{"compound": "InGa2Sb2P", "space_group": "Cmc21, No. 36", "method": "LAK", "remark": "doubtful: it includes the strain energy of another functional's geometry", "energy relative to the composition-weighted average of InGa2P3 and InGa2Sb3 in their Cmc21 forms [meV atom⁻¹]": 56.84}